RPBE ΔSCF on r2SCAN+rVV10 geometries predicts that a surface Ru atom (bonded to H and 9 Ru, and to C of the adsorbate; level with the adsorbate-free surface's top heavy atom; one of 3 alike) beside intact adsorbed (benzene)(1,3-cyclohexadiene)ruthenium on bare Ru(0001) (coverage 0.99 per nm²) (remark: its lab check passed, but had no case like this; partly dissociated, with a bond stretched by over 18%; at best metastable, as a reacted form is lower) has an E_B(Ru 3d5/2) (E_F = 0, calibrated to one experimental line) of 279.73 eV and a XPS chemical shift of Ru 3d5/2 from the substrate component of -0.27 eV.